Calculations on Bi on Si's site next to Pt on Si's site in diamond cubic Si [Fd-3m] (net spin 1 μB at charge 0 and 0 μB at charge -1, in a metastable form at charge -1) with DD-r2SCAN (remark: the spin is unsure) yield a configuration-coordinate difference ΔQ between the q = 0 and q = -1 equilibrium geometries of 1.38 amu^½ Å and a largest atomic displacement between the 0 and -1 charge states of 0.07 angstrom. Calculations on La on Ca's site in CaF2 [Fm-3m] (net spin 1 μB at charge 0 and 0 μB at charge -1, in a metastable form at charge 0) with HSE yield a configuration-coordinate difference ΔQ between the q = 0 and q = -1 equilibrium geometries of 2.45 amu^½ Å and a largest atomic displacement between the 0 and -1 charge states of 0.31 angstrom. Calculations on interstitial F near the interface of amorphous HfO2 on amorphous InGa3Zn2O8 (5.4 Å into the amorphous InGa3Zn2O8 from interface 1, bonded to 1 Ga at charge +1, bonded to 2 Zn at charge -1) with HSE (remark: one site in one model; includes a wider rearrangement of the stack; involves a charge at which the stack's own anions bond to each other; the defect moves or rebonds away from this site; this method missed its lab check; includes rebonding) yield a configuration-coordinate difference ΔQ between the +1 and -1 charge states of 19.4 amu^½ Å. Calculations on substitutional P paired with substitutional C (P_Ge–C_Ge) in Ge-I (N↑ − N↓ equivalent to 0 μB at q = +1 and 1 μB at q = 0) with DD-r2SCAN (remark: the pair isn't bound at some charges) yield a configuration-coordinate difference ΔQ between the q = +1 and q = 0 equilibrium geometries of 6.54 amu^½ Å and a largest atomic displacement between the +1 and 0 charge states of 0.73 angstrom. With DD-r2SCAN, we obtain for interstitial Cu in alpha-Al2O3 [R-3c] (net spin 1 μB at charge +2 and 0 μB at charge +1) a configuration-coordinate difference ΔQ between the q = +2 and q = +1 equilibrium geometries of 1.34 amu^½ Å and a largest atomic displacement between the +2 and +1 charge states of 0.15 angstrom. With r²SCAN, we obtain for substitutional Fe on the Zr site (Fe_Zr) in monoclinic ZrO2 [P2_1/c, No. 14] (N↑ − N↓ equivalent to 6 μB at q = +2 and 5 μB at q = +1) (remark: the spin is unsure; one charge would lose its carrier to a band) a configuration-coordinate difference ΔQ between the q = +2 and q = +1 equilibrium geometries of 2.06 amu^½ Å and a largest atomic displacement between the +2 and +1 charge states of 0.14 angstrom. With HSE, we obtain for Ga_Si near the Si3N4/GaN heterointerface on the polar faces (1.7 Å into amorphous Si3N4 from interface 1 (Ga face, (0001), of GaN), site bonded to 4 N) (remark: one site in one model; one charge is only metastable; the glass itself may hold the carrier; involves a charge at which the stack's own anions bond to each other; this method missed its lab check; includes rebonding) a configuration-coordinate difference ΔQ between the +1 and 0 charge states of 6.6 amu^½ Å. With HSE, we obtain for substitutional Se on the O site (Se_O) in cubic In2O3 (total spin moment of 1 μB in the +3 charge state and 0 μB in the +2 charge state, with a metastable structure in the +3 charge state) (remark: it has rearranged away from the named sites; one charge is never the lowest (negative U)) a configuration-coordinate difference ΔQ between the q = +3 and q = +2 equilibrium geometries of 2.99 amu^½ Å and a largest atomic displacement between the +3 and +2 charge states of 0.23 angstrom. Calculations on a native N interstitial paired with substitutional Fe on the Ga site (N_i–Fe_Ga) in alpha-GaN (total spin moment of 3 μB in the +1 charge state and 4 μB in the 0 charge state, with a metastable structure in the +1 charge state) with HISS (remark: may be a broken-symmetry spin state) yield a configuration-coordinate difference ΔQ between the q = +1 and q = 0 equilibrium geometries of 1.53 amu^½ Å and a largest atomic displacement between the +1 and 0 charge states of 0.09 angstrom. With HISS, we obtain for a native O interstitial (O_i) in bixbyite Y2O3 (N↑ − N↓ equivalent to 0 μB at q = +2 and 1 μB at q = +1) a configuration-coordinate difference ΔQ between the q = +2 and q = +1 equilibrium geometries of 7.37 amu^½ Å and a largest atomic displacement between the +2 and +1 charge states of 1.18 angstrom. With DD-r2SCAN, we obtain for Fe on Hf's site in HfSiO4 [I41/amd] (net spin 7 μB at charge +1 and 6 μB at charge 0, in a metastable form at charge 0) a configuration-coordinate difference ΔQ between the q = +1 and q = 0 equilibrium geometries of 3.42 amu^½ Å and a largest atomic displacement between the +1 and 0 charge states of 0.29 angstrom. Calculations on substitutional Al on the Hf site paired with substitutional Al on the Hf site (Al_Hf–Al_Hf) in monoclinic HfO2 (total spin moment of 1 μB in the -1 charge state and 0 μB in the -2 charge state, with a metastable structure in the -2 charge state) with HISS (remark: one charge is never the lowest (negative U)) yield a configuration-coordinate difference ΔQ between the q = -1 and q = -2 equilibrium geometries of 4.50 amu^½ Å and a largest atomic displacement between the -1 and -2 charge states of 0.64 angstrom. With DD-r2SCAN, we obtain for substitutional As on the Zn site (As_Zn) in wurtzite ZnO (N↑ − N↓ equivalent to 0 μB at q = +3 and 1 μB at q = +2) (remark: one charge is never the lowest (negative U)) a configuration-coordinate difference ΔQ between the q = +3 and q = +2 equilibrium geometries of 2.70 amu^½ Å and a largest atomic displacement between the +3 and +2 charge states of 0.22 angstrom. Calculations on a missing Si atom paired with substitutional Al on the Si site (v_Si–Al_Si) in 4H-SiC (on a hexagonal Si lattice site and a quasi-cubic Si lattice site, respectively, total spin moment 3 μB in the -2 charge state and 2 μB in the -3 charge state) with HISS (remark: the spin is unsure; the pair isn't bound at some charges) yield a configuration-coordinate difference ΔQ between the q = -2 and q = -3 equilibrium geometries of 0.82 amu^½ Å and a largest atomic displacement between the -2 and -3 charge states of 0.06 angstrom. With HSE, we obtain for an O vacancy near the interface of Hf0.5Zr0.5O2 on SiO2 on Si(001) (4.6 Å into the amorphous Hf0.5Zr0.5O2 from interface 2, the first interface of SiO2 with Hf0.5Zr0.5O2, at a site bonded to 2 Hf + 1 Zr) (remark: one site in one model; one charge is only metastable; the glass itself may hold the carrier; a nearby site is lower; a lower state of another sort isn't counted; not converged with the cell's size; a lower structure may be missing; this method missed its lab check; includes rebonding) a configuration-coordinate difference ΔQ between the +2 and 0 charge states of 17.9 amu^½ Å. With DD-r2SCAN, we obtain for P on Al's site in wurtzite AlN [P63mc] (net spin 1 μB at charge +1 and 0 μB at charge 0, in a metastable form at charge 0) (remark: one charge is never the lowest (negative U)) a configuration-coordinate difference ΔQ between the q = +1 and q = 0 equilibrium geometries of 4.26 amu^½ Å and a largest atomic displacement between the +1 and 0 charge states of 0.61 angstrom. Calculations on H_i near the interfaces of the ZrO2/SiO2/Si(001) stack (a-SiO2, 2.7 Å from interface 3, the 2nd SiO2/ZrO2 interface, 1 O neighbours for q = +1, 1 Si neighbours for q = -1) with HSE (remark: one site in one model; not converged with the cell's size; this method missed its lab check; includes rebonding) yield a configuration-coordinate difference ΔQ between the +1 and -1 charge states of 20.2 amu^½ Å. Calculations on a H interstitial defect paired with substitutional Mg on the Hf site (H_i–Mg_Hf) in ordered Hf0.5Zr0.5O2 [Pc, No. 7] (total spin moment of 1 μB in the +2 charge state and 0 μB in the +1 charge state, with a metastable structure in the +1 charge state) with DD-r2SCAN yield a configuration-coordinate difference ΔQ between the q = +2 and q = +1 equilibrium geometries of 3.09 amu^½ Å and a largest atomic displacement between the +2 and +1 charge states of 0.21 angstrom. With HSE, we obtain for Ca on Ga's site next to a vacancy of O in β-Ga2O3 [C2/m] (on the O site with 3 Ga neighbours at a mean 1.91 Å and the Ga site with 6 O neighbours at a mean 2.00 Å, net spin 1 μB at charge 0 and 0 μB at charge -1, in a metastable form at charge -1) (remark: one charge is never the lowest (negative U)) a configuration-coordinate difference ΔQ between the q = 0 and q = -1 equilibrium geometries of 4.36 amu^½ Å and a largest atomic displacement between the 0 and -1 charge states of 0.34 angstrom. Calculations on a missing Ga atom paired with substitutional S on the As site (v_Ga–S_As) in zinc-blende GaAs [F-43m, No. 216] (N↑ − N↓ equivalent to 1 μB at q = -1 and 0 μB at q = -2) with HSE yield a configuration-coordinate difference ΔQ between the q = -1 and q = -2 equilibrium geometries of 2.66 amu^½ Å and a largest atomic displacement between the -1 and -2 charge states of 0.10 angstrom. Calculations on oxygen vacancy near the interface of silicon (001) with Al2O3 (lower Si(001)/Al2O3 interface (no. 2), 0.5 Å into the amorphous Al2O3, site bonded to 1 Al + 1 Si) with HSE (remark: one site in one model; one charge is only metastable; includes a wider rearrangement of the stack; this method missed its lab check; includes rebonding) yield a configuration-coordinate difference ΔQ between the +1 and 0 charge states of 18.6 amu^½ Å. Calculations on a H interstitial defect paired with a missing Ge atom (H_i–v_Ge) in zinc-blende Si0.5Ge0.5 (ordered alloy, total magnetic moment 0 μB for q = -1 and 1 μB for q = -2) with DD-r2SCAN (remark: the same atoms are lower as another defect; the spin is unsure) yield a configuration-coordinate difference ΔQ between the q = -1 and q = -2 equilibrium geometries of 3.26 amu^½ Å and a largest atomic displacement between the -1 and -2 charge states of 0.32 angstrom. Calculations on substitutional Re on the Mg site (Re_Mg) in Mg1 O1 [Fm-3m, No. 225] (N↑ − N↓ equivalent to 2 μB at q = +3 and 3 μB at q = +2) with HISS yield a configuration-coordinate difference ΔQ between the q = +3 and q = +2 equilibrium geometries of 1.06 amu^½ Å and a largest atomic displacement between the +3 and +2 charge states of 0.09 angstrom. With HISS, we obtain for substitutional Cr on the Al site (Cr_Al) in cubic AlAs (N↑ − N↓ equivalent to 2 μB at q = +1 and 3 μB at q = 0) (remark: may be a broken-symmetry spin state) a configuration-coordinate difference ΔQ between the q = +1 and q = 0 equilibrium geometries of 2.32 amu^½ Å and a largest atomic displacement between the +1 and 0 charge states of 0.11 angstrom. Calculations on an N vacancy near the interface of pseudomorphic Al0.5Ga0.5N on GaN(0001) (4.2 Å into the GaN from interface 1, the Ga face, (0001), of GaN against Al0.5Ga0.5N, at a site bonded to 4 Ga) with HSE (remark: one site in one model; this method missed its lab check) yield a configuration-coordinate difference ΔQ between the +3 and +1 charge states of 7.6 amu^½ Å. With HSE, we obtain for substitutional Cr on the La site (Cr_La) in A-La2O3 (N↑ − N↓ equivalent to 0 μB at q = +3 and 1 μB at q = +2) a configuration-coordinate difference ΔQ between the q = +3 and q = +2 equilibrium geometries of 3.21 amu^½ Å and a largest atomic displacement between the +3 and +2 charge states of 0.25 angstrom. With HSE, we obtain for substitutional Pd (Pd_C) in diamond (C) (N↑ − N↓ equivalent to 3 μB at q = -1 and 2 μB at q = -2) a configuration-coordinate difference ΔQ between the q = -1 and q = -2 equilibrium geometries of 1.24 amu^½ Å and a largest atomic displacement between the -1 and -2 charge states of 0.10 angstrom. With DD-r2SCAN, we obtain for a missing Si atom paired with substitutional P on the Si site (v_Si–P_Si) in alpha-quartz SiO2 [P3_221, No. 154] (total spin moment of 1 μB in the -2 charge state and 0 μB in the -3 charge state, with a metastable structure in the -2 charge state) (remark: one charge is never the lowest (negative U); an unsure charge correction) a configuration-coordinate difference ΔQ between the q = -2 and q = -3 equilibrium geometries of 3.89 amu^½ Å and a largest atomic displacement between the -2 and -3 charge states of 0.32 angstrom. Calculations on substitutional In on the Sn site (In_Sn) in rutile SnO2 [P4_2/mnm, No. 136] (N↑ − N↓ equivalent to 2 μB at q = +1 and 1 μB at q = 0) with DD-r2SCAN yield a configuration-coordinate difference ΔQ between the q = +1 and q = 0 equilibrium geometries of 3.50 amu^½ Å and a largest atomic displacement between the +1 and 0 charge states of 0.18 angstrom. With r²SCAN, we obtain for substitutional Pt on the Ga site (Pt_Ga) in zinc-blende GaP (N↑ − N↓ equivalent to 1 μB at q = -2 and 0 μB at q = -3) a configuration-coordinate difference ΔQ between the q = -2 and q = -3 equilibrium geometries of 2.30 amu^½ Å and a largest atomic displacement between the -2 and -3 charge states of 0.10 angstrom. With HSE, we obtain for Co on Ti's site in anatase TiO2 [I41/amd] (net spin 1 μB at charge 0 and 2 μB at charge -1, in a metastable form at charge -1) (remark: the same atoms are lower as another defect; a lower electronic state was found) a configuration-coordinate difference ΔQ between the q = 0 and q = -1 equilibrium geometries of 1.64 amu^½ Å and a largest atomic displacement between the 0 and -1 charge states of 0.16 angstrom. Calculations on a missing Ge atom (v_Ge) in tetragonal GeO2 (N↑ − N↓ equivalent to 2 μB at q = -2 and 1 μB at q = -3) with r²SCAN yield a configuration-coordinate difference ΔQ between the q = -2 and q = -3 equilibrium geometries of 1.89 amu^½ Å and a largest atomic displacement between the -2 and -3 charge states of 0.15 angstrom.